Calculated properties

When InSe (R3m) is measured, the band gap is 1.26 eV (γ, single crystal, 300 K, direct). We ran HSE06+D3 on γ-indium monoselenide and found that its calculated band-gap energy is 1.22 eV.
When SrPb<sub>5</sub>Te<sub>6</sub> (C2/m) ((001) plane strained biaxially by +3%) is calculated with hybrid DFT (HSE06), the calculated E<sub>g</sub> (direct) is 1.529 eV, the direction-averaged hole mass m<sub>h</sub> (harmonic mean) is 0.192 m_0, the strain energy is 11.13 meV atom⁻¹ and the half-trace of the in-plane stress tensor (compression negative) is 1.623 GPa.